Calculated properties

* the reaction RhCl(CO)2* + Si* → Rh(CO)2* + SiCl* on Rh(211) precovered with 3.7 Si per nm², 1.07 nm² cell: rev-vdW-DF2 (remark: this method missed its lab check on clean surfaces' barriers; the clean surface's value is doubtful) energy of the transition state less that on the clean surface, both relative to the gas -0.31 eV
* transfer of an H atom from adsorbed Mo((CH₃)₃CN)2(N(CH₃)₂)2 to the Mo(321) surface, giving Mo((CH₃)₃CN)2(CH₃NCH₂)(N(CH₃)₂)* + H*, with 5.4 Al atoms per nm² already adsorbed, slab cell with a surface area of 1.67 nm²: rev-vdW-DF2 (remark: this method missed its lab check on clean surfaces' barriers; the clean surface's value is doubtful) energy of the transition state less that on the clean surface, both relative to the gas 1.70 eV
* the reaction Ru(EtCp)(dmpd)* → Ru(EtCp)* + dmpd* on Ru(10-15) precovered with 11.8 H per nm², 1.69 nm² cell, dmpd: 2,4-dimethylpentadienyl: optB88-vdW//rev-vdW-DF2 (remark: the same calculation in rev-vdW-DF2 missed its lab check on clean surfaces' barriers; the clean surface was searched harder than the layer) energy of the transition state less that on the clean surface, both relative to the gas 1.73 eV
* the reaction NH3* → NH2* + H* on Ir(111) precovered with 1.9 (Cp) per nm², 1.61 nm² cell: RPBE//rev-vdW-DF2 (remark: the layer has a lower arrangement that the search missed; the clean surface's cell may differ in width) energy of the transition state less that on the clean surface, both relative to the gas 0.26 eV